First-principles data

Calculations on an O atom (bonded to 2 In and 1 Ga; 3.70 Å from the defect) at interstitial H (charge -1; as H on metal; nearest metals Ga at 1.8 Å, In at 2.0 Å, Ga at 2.9 Å, In at 2.9 Å and In at 3.0 Å) in InGaZnO4 with an amorphous structure with LAK on r²SCAN geometries (remark: such values missed their lab check; a learned potential made the glass; usually not the lowest form at this charge) yield a ¹⁷O QCC (C_Q) of 3.07 MHz.